transition-state theory with Eckart tunneling on ωB97M-V//ωB97X-D3(BJ) run on abstraction HfCl4(g) + H(g) → HfCl3(g) + HCl(g) (remark: not checked against measurements; strong spin-orbit coupling is left out) finished: log10 of the reaction probability per collision (100 °C, high-pressure limit) = -11.1, log10 of the reaction probability per collision (200 °C, high-pressure limit) = -9.0, log10 of the reaction probability per collision (300 °C, high-pressure limit) = -7.6, log10 of the reaction probability per collision (400 °C, high-pressure limit) = -6.7
PBEsol on HSE06 geometries run on sapphire (aluminum(III) oxide), Zr at the Al position, charge -1, spin 1, about C3 symmetry, nucleus: O with 3 Al at 1.78 to 1.91 Å and 1 Zr at 2.12 Å, 2.12 Å from the atom with the most spin, mean of 3 alike finished: isotropic ¹⁷O hyperfine coupling a = 1.69 MHz, axial ¹⁷O hyperfine coupling b (A∥ = a + 2b) = 2.07 MHz, quadrupole coupling eQVzz/h of ¹⁷O = 2.23 MHz, net spin on the atom (in its Voronoi cell) = 0.102 electrons
ωB97M-V//ωB97X-D3(BJ) run on the gas-phase dissociative ionization e⁻ + Al(NMe3) → Al⁺ + NMe3 + 2 e⁻ (remark: not checked against measurements; unsure, as CCSD(T) disagrees) finished: thermochemical threshold energy at 0 K = 6.22 eV
LAK ΔSCF on r2SCAN geometries run on InGaZnO4 in the amorphous state, In atom (with a share of the trapped electrons; neighbours O at 2.08, 2.09 and 2.20 Å; nearest metal In at 2.75 Å; 2.76 Å from the defect) at interstitial H (charge -1; as a hydroxyl; nearest metals Zn at 2.4 Å, Ga at 2.4 Å, Zn at 2.5 Å, In at 2.7 Å and In at 2.8 Å) (remark: not checked against measurements; a learned potential made the glass; metals trap two of the electrons, and in HSE06 such forms are almost never as stable as charge +1; without the cell's charged background, about 0.2 eV higher per unit of positive charge) finished: core-level In 3d binding-energy shift (relative to its element's mean in the defect-free film) = -0.32 eV
RPBE on r2SCAN geometries run on tungsten monocarbide in P-6m2, hexagonal, Ag diffusing by the vacancy mechanism, W-site substitutional–vacancy pair, vacancy also on the W site (remark: not checked against measurements; activation energies built on it missed their lab check) finished: migration barrier (within the (001) plane) = 3.93 eV, upper bound on the migration barrier (in all three dimensions) = 4.32 eV, top of the highest hop in which the guest moves (above the lowest guest-vacancy pair) = 2.56 eV
r2SCAN run on alpha-quartz SiO2 in P3221, interstitial C, net spin 0 μB at charge +2 and 1 μB at charge +1 (remark: the same atoms are lower as another defect; a lower electronic state was found; one charge is never the lowest (negative U); such energies were too low in their lab check) finished: vertical emission energy if radiative (electron capture at charge +2) = 2.20 eV, vertical photoionization energy (hole release from charge +2) = 4.41 eV
rev-vdW-DF2 run on an adlayer of Cp on Al/Ir-terminated IrAl(110), 1.02 nm² cell (remark: a forced packing, past saturation) finished: work function (4.9 per nm²) = 4.21 eV, mean Bader charge per adsorbate (4.9 per nm²) = -0.35 e
r2SCAN run on H on O's site in a stack of monoclinic ZrO2(010) between TiN(001) electrodes with 5.5 more O per nm², 2.0 Å from the electrode's outer plane at interface 1, at a site bonded to 1 Ti + 2 Zr, 9.2×10¹³ per cm² (remark: one site in one model; the defect moves or rebonds away from this site; includes another atom's leaving its site) finished: number of Bader electrons that the electrode gains from the defect = 1.53, length of the H atom's shortest bond, to O = 1.02 Å, Bader charge of the H atom = 0.63 e
CCSD(T)//ωB97X-D3(BJ) run on gas-phase dissociative electron attachment e⁻ + GaCl(NMe2) → GaCl⁻ + NMe2 (remark: not checked against measurements) finished: thermochemical threshold energy at 0 K = 0.71 eV
RPBE run on Sb_5 on clean β-Mo2N(001), lowest-lying isomer found, unreacted with the support (remark: the same calculation in r2SCAN+rVV10 missed its lab check; a much lower form may have been missed; a cluster fell apart in this method) finished: binding energy per atom against isolated adatoms (positive if bound) = -0.72 eV, binding energy per atom against free atoms (positive if bound) = 3.10 eV, energy to split into adsorbed clusters of 3 and 2 atoms = -0.25 eV
r2SCAN run on monoclinic (P21/c) ZrO2 with Ga on 12.5% of the cation sites and compensating vacancies on 3.12% of the O sites, clamped to the polar phase's (001) plane at +2% biaxial strain, in its own lowest orientation, one quasi-random Zr28Ga4O62 cell (remark: not checked against measurements) finished: shortest edge of the pseudocubic cell = 5.108 Å, middle edge of the pseudocubic cell = 5.155 Å, longest edge of the pseudocubic cell = 5.389 Å
HSE06 run on diamond cubic Si in Fd-3m, N on Si's site next to interstitial O, charge 0, spin 1/2, about C1 symmetry, nucleus: Si with 4 Si at 2.35 to 2.36 Å, 5.84 Å from the atom with the most spin (remark: the isotropic part lacks core polarization) finished: principal ²⁹Si hyperfine value (smallest in size) = -16.5 MHz, principal ²⁹Si hyperfine value (middle in size) = -17.1 MHz, principal ²⁹Si hyperfine value (largest in size) = -23.0 MHz
r2SCAN+rVV10 run on bare C54-TiSi2(001), reaction AcOH → C2H3O2* + H* (by C-H scission; AcOH = acetic acid), 1.57 nm² cell (remark: this method missed its lab check on barriers; the slab has a lower form) finished: transition-state energy (relative to the separated reactants) = -0.45 eV
r2SCAN+rVV10//rev-vdW-DF2 run on cyclo[CH2CH2CH2CH2CH2CH2CHCH]* on Ir(211) (remark: the same calculation in rev-vdW-DF2 missed its lab check) finished: adsorption energy (negative if bound) = -2.81 eV, formation energy (against CH4(g) and H2(g)) = 4.92 eV
PBEsol run on amorphous-phase HfN, prepared by the melt-quenching technique (remark: a learned potential made the glass) finished: density = 12.1 g/cm³, volume change from the Fm-3m crystal with as many atoms (uncertain by 0.5 points or more) = 16.7 %
CCSD(T)//ωB97X-D3(BJ) run on gaseous AlMe2(NMe3), name: dimethyl(trimethylamine)aluminium (remark: not checked against measurements) finished: vertical ionization energy = 5.64 eV, adiabatic ionization energy = 4.68 eV, adiabatic electron affinity = 0.16 eV, anion vertical detachment energy = 0.74 eV
RPBE//rev-vdW-DF2 run on reaction MoH2Cp2* → MoHCp2* + H* on Si-terminated tetragonal MoSi2(112) finished: activation barrier from the adsorbed reactant = 0.55 eV, energy of the transition state relative to the gas-phase reactant = 0.45 eV
ωB97X-D3(BJ) run on gas-phase reaction Si(OCH3)3(CH2CH2CH3) + cyclo[CH2SiH2CH2SiH2] → Si(OCH3)2(CH2CH2CH3)(CH2SiH2CH2SiH2OCH3), second reactant: a molecular model of a carbosilane ring of two Si; surface modeled: a low-k organosilicate finished: Hirshfeld charge on the less positive Si at the reaction site in the product = 0.39 e, Hirshfeld charge on the more positive Si at the reaction site in the product = 0.46 e
r2SCAN+rVV10 run on substitutional Mo on the W site next to Se vacancy in freestanding 2H-WSe2 monolayer (remark: not checked against measurements) finished: formation energy when neutral (from bcc Mo, bcc W and solid Se) = 2.49 eV
r2SCAN run on a-In–Ga–Zn–O with cation ratio In:Ga:Zn = 4:1:1, O atom (bonded to 2 In and 2 Zn; 2.65 Å from the defect) at an O vacancy holding two H (charge +2; as one H on metal and a hydroxyl; the missing O was bonded to 3 In and 1 Zn; nearest metals Zn at 1.9 Å, In at 2.1 Å, In at 2.2 Å, In at 2.4 Å and In at 3.6 Å) (remark: such values missed their lab check; a learned potential made the glass) finished: quadrupole coupling C_Q of ¹⁷O = 2.47 MHz, field-gradient asymmetry η = 0.39
rev-vdW-DF2 run on reaction Rh(cod)(Cp)* → Rh(cyclo[CH2CH2CHCHCH2CHCHCH])(Cp)* + H* on Rh(111), cod: 1,5-cyclooctadiene finished: C-H distance in the transition state (breaking bond) = 1.56 Å, magnitude of the transition state's imaginary frequency (rigid slab) = 868 cm-1, net Bader charge on the adsorbate in the transition state = 0.18 e, zero-point correction to the forward barrier = -0.14 eV
r2SCAN + one-dimensional multiphonon theory with HSE06 coupling run on monoclinic hafnium(IV) oxide, Mo interstitial, N↑ − N↓ equivalent to 1 μB at q = +3 and 2 μB at q = +2, higher-lying local minimum at q = +2 (remark: a lower electronic state was found; other routes probably dominate; such values missed their lab check badly, and real capture can be far faster) finished: direct multiphonon capture cross-section at 300 K (electron capture at charge +3) = 7.6e-16 cm²
r2SCAN+rVV10 run on polar orthorhombic (Pca21) HfO2 with Si on 3.12% of the cation sites and Sn on 3.12% of the cation sites, stress-free, one quasi-random Hf30SiSnO64 cell, single domain, axis 1 the long one and 3 along the polarization as counted from fluorite (remark: not checked against measurements) finished: elastic constant C44 = 87 GPa, elastic constant C55 = 77 GPa, elastic constant C66 = 115 GPa
rev-vdW-DF2 run on Langmuir–Hinshelwood step MoO2Cl2* + Si* → MoO2Cl* + SiCl* on the (110) surface of Mo precovered with 16.9 Si per nm², simulation cell of 1.12 nm² in the surface plane (remark: this method missed its lab check on clean surfaces' barriers; the surface itself rearranges; the layer rearranges into a higher form than its reference, and a lower one may exist; a ligand has nearly left the adsorbed molecule) finished: activation barrier from the separately adsorbed reactants = 0.68 eV